Formula, Symmetry, Theory, B0 [GPa]
δ-Al₃Pd₂, -, r2SCAN meta-GGA, 141
Ga₂BaSiS₆, #1, r2SCAN+rVV10, 41
ZnInGaTe4, I-4, r2SCAN meta-GGA, 32
Sc₅O₆, #12, r2SCAN meta-GGA, 176
YSb₃Te₆, #11, r2SCAN+rVV10, 29
SnMg₂S₄, #62, r2SCAN+rVV10, 57
NbPtGe, Pnma, r2SCAN meta-GGA, 204
isokite (CaMgPO₄F), -, r2SCAN meta-GGA, 103